Calculated properties

We ran r²SCAN ΔSCF on r²SCAN+rVV10 geometries on an O atom (bonded to 2 H, and to Hf of the surface; donating an H bond to O) of intact adsorbed H2O on aminated (001) surface of monoclinic HfO2 with 3.8 bridging NH2 and 3.8 bridging OH groups per nm² (surface coverage 0.95 nm⁻²) (remark: its lab check passed, but had no case like this; the surface is metastable, as it has a lower form; at best metastable, as a reacted form is lower) and found that its O 1s binding energy (referenced to the vacuum level of the adsorbate-free surface, calibrated to one measured line) is 538.63 eV, its XPS chemical shift of O 1s from the substrate component is 3.92 eV, its initial-state contribution to the O 1s core-level shift relative to the substrate peak is 1.96 eV and its O 1s core-level shift from the substrate line (final-state part only) is 1.96 eV. When the reaction O-Zr(C5H5)(NMe2)2* + O3 → O-Zr(C5H5)(NMe2)(NMeCH2-OOOH)* (oxidant's insertion; following O-H* + ZrCp(NMe2)3 → O-Zr(C5H5)(NMe2)2* + HNMe2; the grafted Zr is bonded to two O of the surface) on hydroxylated monoclinic ZrO2(-111) with 4.5 bridging OH/nm² (1.33 nm² surface cell) is calculated with r²SCAN+rVV10 (remark: not checked against measurements; a barrierless path may exist; a lower path may exist; a spin crossing wasn't calculated; an electron probably moves on adsorption; one determinant describes ozone poorly; other bonds change too; the surface has already gained unpaired spins), the activation barrier from the adsorbed state is 1.05 eV. We ran B3LYP-D4/C-PCM on the first intermediate in the aqueous cleavage of the Si-N bond of SiF3-N(CH3)SiH3 (a cluster model of SiCN) by water (helped by H3PO4) (3 further explicit waters, etchant at 1 mol/L, associative path; at this point: adduct) and found that its distance between the central Si and the leaving N is 1.715 angstrom, its d(Si–O) of the new bond is 1.820 angstrom and its angle subtended at the central atom by the added group and the leaving group is 89 degrees. When the reaction SiH4* + I* → SiH3* + HI* on Si-terminated NbSi2(10-12) precovered with 5.2 I per nm² (1.53 nm² cell) is calculated with harmonic transition-state theory on RPBE//rev-vdW-DF2 (remark: the layer rearranges into a higher form than its reference, and a lower one may exist; the barrier may be too high, as the path starts above the reactants' lowest state), the log10 of the site-normalized forward rate constant in s⁻¹ at unit coverages, 200 °C is -12.3, the log10 of the site-normalized forward rate constant in s⁻¹ at unit coverages, 300 °C is -7.9 and the log10 of the site-normalized forward rate constant in s⁻¹ at unit coverages, 400 °C is -4.8. We ran r²SCAN+rVV10 on the band of the rock of CH3 bonded to N (the highest in wavenumber of 4 such; one mode per cell) at the reacting site after the step SiMe3(NMe2) → SiMe3* + NMe2* on p(2×2) asymmetric-dimer phase of bare Ge(100) (cell area 1.3 nm²) (remark: the product may have lower forms) and found that its contribution of the assigned motion to the band is 68 %. We ran HSE06 on an O vacancy with one H 4.0 Å away (charge 0; as H on metal; the missing O was bonded to 2 In and 2 Ga; the metals nearest to the vacant site are In at 1.7 Å, Zn at 1.8 Å, Ga at 2.2 Å, Ga at 3.2 Å and Ga at 3.6 Å) in amorphous indium gallium zinc oxide with an atomic ratio of In:Ga:Zn = 2:3:1 (remark: not checked against measurements; a learned potential made the glass; it may ionize in a larger cell) and found that its energy of charge state q minus the mean energy of states q−1 and q+1 (q is never stable when positive) is 1.11 eV. When the surface reaction Si2H6* → SiH3SiH2* + H* on silicon-terminated tetragonal WSi2(112) precovered with 9.6 CO/nm² (surface cell area 1.24 nm²) is calculated with harmonic transition-state theory on RPBE//rev-vdW-DF2 (remark: the layer has a lower arrangement that the search missed; the surface itself rearranges; counts from the reactant's rearranged layer; the search may have missed a lower arrangement of the layer; may include a further rebuilding of the surface; the layer is metastable), the log10 of the probability of reaction per impinging gas molecule at 300 °C, provided the layer does not block it is -21.4. When Cu interstitial near the amorphous Al2O3/amorphous InGa3Zn2O8 interface (within amorphous InGa3Zn2O8, 1.0 Å off interface 2, attached to 4 O in charge state q = +3, to 2 O in charge state q = +1) is calculated with HSE06 (remark: one site in one model; shallow levels aren't counted; includes a wider rearrangement of the stack; the defect moves or rebonds away from this site), the lowest-formation-energy charge state with the Fermi level at the valence band edge of amorphous InGa3Zn2O8 is 3 e and the stable charge state at the CBM of amorphous InGa3Zn2O8 is 1 e. We ran HSE06 (relaxed in HSE06) on self-trapped holes (a peroxide at charge +2) in amorphous InGaZnO4 of low density (5.53 g/cm³) (on atoms within a few Å of an O site at the valence band maximum (originally O–Ga 1.95 Å, O–Zn 1.97 Å, O–Zn 2.04 Å, O–Zn 2.08 Å), in the n-type limit (E_F = CBM), versus the perfect film) (remark: a learned potential made the glass; not checked against measurements, and a related check on crystals missed; one site in one model) and found that its charged-state formation energy (q = +2) is 2.68 eV. We ran HSE06 ΔSCF on r²SCAN+rVV10 geometries on a Ti atom (bonded to 4 F, and to 2 O of the surface) of intact adsorbed TiF4 on α-quartz SiO2(0001) with 9.7 geminal silanols per nm² (coverage 0.70 per nm²) (remark: not checked against measurements; less sure, as electrons probably drifted into a level that the hole pulls down; less sure for a transition metal in a compound) and found that its Ti 2p3/2 chemical shift referenced to the titanium atom bonded to 4 F in the free TiF4 molecule is -2.04 eV. We ran DD-PBE0 on O interstitial in amorphous In-Ga-Zn-O (In:Ga:Zn = 4:2:3) (at a site where it rests at charge 0 as a peroxide ion, with O bonded to In at 2.14 Å, In at 2.25 Å, In at 2.34 Å, and O bonded to In at 2.15 Å) (remark: a learned potential made the glass; not checked against measurements, and a related check on crystals missed; one site in one model; includes a lasting rearrangement of the glass) and found that its (-2/0) transition level below the conduction band is 1.01 eV and its (-2/0) transition level above the valence band is 2.06 eV. When Cu in place of one N atom 0.8 Å below the N-terminated ε-TaN(10-11) surface (Cu relaxes off the site) is calculated with r²SCAN+rVV10 on rescaled rev-vdW-DF2 geometries (remark: the same calculation in rev-vdW-DF2 missed its lab check on pure metals), the substitutional formation energy of Cu on the N site relative to bulk Cu and NH3(g) − 3/2 H2 is 2.13 eV and the ΔE_seg (this site minus the equivalent site at 4.8 Å depth) is -4.86 eV. We ran RPBE ΔSCF on r²SCAN+rVV10 geometries on a C atom (bonded to 3 H and C; 3.2 Å above the adsorbate-free surface's top heavy atom; one of 5 alike) of intact adsorbed W(NtBu)2(NMe2)2 on bare C54-phase TiSi2(001) (surface coverage 0.64 nm⁻²) (remark: its lab check passed, but had no case like this; the thin slab distorts; the surface is metastable, as it has a lower form; partly dissociated, with a bond stretched by over 18%; a bond of the surface opens) and found that its C 1s core-level binding energy relative to E_F (calibrated against one experimental peak) is 284.48 eV. When an extra O atom in amorphous Ru72B28 (mean over cells) is calculated with r²SCAN on a learned potential's geometries (remark: a learned potential made the glass; too high, as those sites weren't relaxed in DFT), the median ΔE of the other sites relative to the lowest-energy site is 1.68 eV. When a RhAl(110)/Pca2_1-ZrO2(001)/RhAl(110) heterostructure under short-circuit boundary conditions (8 cation planes thick, CsCl-type RhAl strained to fit the film, abrupt single-domain model, polarization counted from cubic fluorite, polarized from bottom to top, with one O moved from the film's outermost layer into the electrode at the bottom interface, one per 80 Å², neutral cell, planes counted from the interface that the polarization points away from) is calculated with r²SCAN+rVV10 (remark: not checked against measurements; the moved atom left the layer that it was put in), the electronic density of states D(E_F) in cation layer 7 is 0.0046 per eV per cation and the electronic density of states D(E_F) in cation layer 8 is 0.081 per eV per cation. We ran HSE06 on Ag on Ga's site in CuAu-I ordered InGaAs2 (P-4m2) (net spin 1 μB at charge -1 and 0 μB at charge -2) and found that its configuration-coordinate difference ΔQ between the q = -1 and q = -2 equilibrium geometries is 2.25 amu^½ Å and its peak atomic displacement for the -1/-2 charge-state pair is 0.08 angstrom. We ran binary-encounter-Bethe (BEB) theory on G0W0 levels//ωB97X-D3(BJ) on gaseous TeI (name: tellurium monoiodide) (remark: not checked against measurements) and found that its ⟨σ_ion v⟩ for Maxwellian electrons at kT_e = 2 eV is 9.9e-16 m³/s, its ⟨σ_ion v⟩ for Maxwellian electrons at kT_e = 3 eV is 6e-15 m³/s, its ⟨σ_ion v⟩ for Maxwellian electrons at kT_e = 5 eV is 2.9e-14 m³/s and its ⟨σ_ion v⟩ for Maxwellian electrons at kT_e = 10 eV is 1.1e-13 m³/s. We ran r2SCAN on In at an interstitial site in V2AlC (vanadium aluminum carbide) (P63/mmc) (remark: not checked against measurements; it pushes an atom of Al off its site) and found that its E_sol(In) vs. bulk In is 4.43 eV. When a free-standing (-111) slab of monoclinic (P21/c) ZrO2 with 6 cation layers (2 Zr replaced by Gd in the middle of the film, with 1 O vacancy, per 44 Å² cell, no adsorbates) is calculated with r²SCAN+rVV10 (remark: not checked against measurements), the average change in bond vectors upon doping, cation layer 1 counted inward from the surface, mean over both sides is 0.10 angstrom, the average change in bond vectors upon doping, cation layer 2 counted inward from the surface, mean over both sides is 0.14 angstrom and the average change in bond vectors upon doping, cation layer 3 counted inward from the surface, mean over both sides is 0.28 angstrom. When As on Ga's site near the interface of Al2O3 on cation-terminated In0.5Ga0.5As(001) (0.6 Å into the In0.5Ga0.5As from interface 1, the upper cation-terminated (001) face of In0.5Ga0.5As against Al2O3) is calculated with HISS (remark: one site in one model; shallow levels aren't counted), the most stable defect charge state with the Fermi energy at the valence-band maximum of In0.5Ga0.5As is 2 e and the q (E_F at In0.5Ga0.5As CBM) is 0.00 e. We ran RPBE on rescaled rev-vdW-DF2 geometries on migration of the P atom deeper into PtSi at its Si-terminated (011) surface (b < a < c setting, P coverage 1.3 nm⁻², lowest-energy site ≤ 2.37 Å deep → lowest-energy site 2.37–4.73 Å deep) (remark: not checked against measurements; metastable, as a structure with a displaced host atom lies over 1 eV lower; the saddle leads to a state with a displaced host atom; not the effective barrier, as the route passes a lower minimum that would trap the atom) and found that its energy of the saddle point relative to the starting site, without zero-point energy is 1.69 eV. We ran G0W0@ωB97X-D3(BJ)//ωB97X-D3(BJ) on gaseous Sc(NH2)(NEtMe)2 (name: amidobis(ethylmethylamido)scandium) (remark: not checked against measurements) and found that its binding energy of the occupied level numbered 7 from the HOMO, degenerate sets counted once is 12.2 eV, its binding energy of the occupied level numbered 8 from the HOMO, degenerate sets counted once is 12.5 eV, its binding energy of the occupied level numbered 9 from the HOMO, degenerate sets counted once is 12.8 eV, its binding energy of the occupied level numbered 10 from the HOMO, degenerate sets counted once is 13.2 eV, its binding energy of the occupied level numbered 11 from the HOMO, degenerate sets counted once is 13.6 eV and its binding energy of the occupied level numbered 12 from the HOMO, degenerate sets counted once is 13.6 eV. When an Os dopant on a Mg site in rock-salt magnesium oxide (charge -1, spin 1/2, about D4h symmetry, nucleus: Os with 6 O at 2.19 to 2.43 Å, part of the defect and with the most spin) is calculated with HSE06 (remark: transition-metal guests' couplings missed their lab check; the orbital term is left out, and may be large; the isotropic part lacks core polarization; in a test radical the isotropic part was over 25% off the all-electron value), the axial part b of the ¹⁸⁹Os hyperfine interaction (A∥ = a_iso + 2b) is 44.7 MHz. When substitutional Mo at the Σ5(310)[001] symmetric tilt grain boundary in fcc Cu (1 Mo/(0.20 nm² GB), tension ⊥ GB, T = 0 K, fixed lateral cell, 40-site bicrystal, min. width 3.6 Å, GB–GB distance 12 Å, ε vs. clean bicrystal length, tension > 0) is calculated with PBEsol (remark: not fully relaxed), the axial stress at an applied strain of 23.25% is 15.2 GPa and the axial stress at an applied strain of 24% is 14.9 GPa. We ran HSE06 on r²SCAN geometries on Si-doped rutile GeO2 (P42/mnm) with 6.25% of the Ge sites substituted (2.2×10²¹ cm⁻³) (non-SOC calculation, ordered array of neutral impurities, host at its undoped r2SCAN lattice constants) (remark: not checked against measurements) and found that its cell volume times rms matrix element of the dopant potential between conduction states separated by 0.90 Å⁻¹ and lying 1.89 eV from the band edge is 38 eV Å³. When an O atom (bonded to 2 Ga and 1 Zn at 1.83 to 2.00 Å) (the higher in coupling of 2 such) in amorphous Ga-Zn oxide (Ga:Zn = 5:1) (defect-free, quenched sample 5) is calculated with LAK on r²SCAN geometries (remark: such values missed their lab check; a learned potential made the glass), the C_Q(¹⁷O) is 5.88 MHz. When boron trapped by the molybdenum vacancy in AlMo3 (Pm-3n) (B with 11 Mo and 1 Al neighbours, one Al moved onto an Mo site, vacancy formation included, B from α-rhombohedral B, removed Mo referenced to the pure element) is calculated with r2SCAN (remark: not checked against measurements), the solution energy without ZPE correction is 2.60 eV. We ran r2SCAN on a Zn atom (bonded to 5 O; to 4 O without the defect; 3.86 Å from the defect) at an O vacancy holding two H (charge 0; as two H on metals; the missing O was bonded to 2 In and 1 Zn; nearest metals Zn at 1.8 Å, In at 1.9 Å, In at 2.4 Å, In at 3.1 Å and Zn at 3.6 Å) in amorphous In-Zn-O with In:Zn = 1:2 (remark: such values missed their lab check; a learned potential made the glass) and found that its ⁶⁷Zn quadrupolar coupling constant C_Q is -19.9 MHz and its electric-field-gradient (EFG) asymmetry η is 0.29. When As diffusion along the Σ5(210)[001] STGB in fcc Rh is calculated with PBEsol (remark: the same calculation in r2SCAN missed its lab check), the Arrhenius activation energy for diffusion along [001], including any point-defect formation term is 1.69 eV, the Arrhenius activation energy for diffusion along [1-20], including any point-defect formation term is 2.38 eV, the activation energy in the easiest direction minus the bulk value is -1.43 eV and the Q_gb,min − Q_bulk + E_seg is -2.72 eV. We ran r2SCAN on a Fe dopant on an Y site in cubic yttrium oxide (ground-state configuration in each charge state) (remark: the supercell may bias an open shell's anisotropy; not checked against measurements) and found that its minimum principal component of the elastic dipole tensor for q = 0 (positive = expansive) is -12.1 eV, its intermediate eigenvalue of the elastic dipole tensor in charge state 0 (positive for lattice expansion) is -12.1 eV and its maximum eigenvalue of the elastic dipole tensor P_ij for q = 0 (positive = expansive) is -8.8 eV. When the etch step (*N)3SiF + HF(g) + H2O(g) → (*N)2SiF2 + *NH + H2O(g) (HF breaking the Si-N back bond, with H2O as the proton's relay) on (10-10)-oriented β-Si3N4 covered by NH2 and NH species at respective areal densities of 4.5 and 4.5 per nm² (1.32 nm² surface cell) is calculated with r²SCAN+rVV10, the Δμ_⊥ per cell (outward positive, post-step minus pre-step surface, any gas product gone) is 0.01 e Å. We ran r²SCAN ΔSCF on HSE06 geometries on a Si atom (bonded to 3 O at 1.62 to 1.68 Å and 1 N at 1.75 Å; 4.4 Å from the defect's centre; 2.8 Å into the amorphous Si4O5N2 from the other interface) at interstitial H (charge +1; 4.9 Å into the amorphous Si4O5N2 from the interface) in a stack of Si4O5N2-on-silicon system with (001) substrate orientation (remark: atoms' shifts narrowly missed their lab check; one small model of the interface; the frozen core made Si's shifts 12% too large in test molecules; includes this model's interface dipole) and found that its Si 2p CLS vs. the average BE inside defect-free Si is 4.69 eV.